At the DFT-r2SCAN level, wurtzite BP shows an electron effective mass of 0.34 m₀. Experimentally, BP (zincblende, F-43m) has an electron mass of 0.67 m_e (300 K).
At the DFT-PBEsol level, Ge5Si (space group Imm2) (remark: doubtful) shows an electron effective mass of 0.12 m₀.
According to DFT-PBEsol, ordered Al0.5In1.5O3 (space group Pm) has an electron effective mass of 0.16 m₀.
At the DFT (LDA) level, GaAl2BAs4 (space group Pmm2) shows an electron effective mass of 0.42 m₀.
At the GLLB-SC level, Ga2AlAs3 (space group Imm2) (+3% biaxial strain in the (001) plane) shows an electron effective mass of 0.06 m₀.
According to DFT-PBE, CdSeO4 (space group Cmcm) has an electron effective mass of 0.35 m₀.
According to DFT-PBEsol, ordered Sn1.5Ge0.5SiN4 (space group Pm) ((001) in-plane biaxial strain of -1.2%) has an electron effective mass of 0.25 m₀.
According to PBE+D3, GaAlO3 (space group R3c) ((0001) in-plane biaxial strain of -2%) has an electron effective mass of 0.34 m₀.
According to AM05, ordered Cd0.25Zn0.75S0.5Te0.5 (space group Cmm2) (+1.5% axial strain in the [001] direction) has an electron effective mass of 0.11 m₀.
At the rev-vdW-DF2 level, CdSnO2 (space group P4mm) shows an electron effective mass of 0.38 m₀.
At the r2SCAN+D3(BJ) level, HCl (space group I4mm) (at 3 gigapascals) shows an electron effective mass of 0.57 m₀.
At the DFT (LDA) level, GaAlN2 (space group Cm) shows an electron effective mass of 0.26 m₀.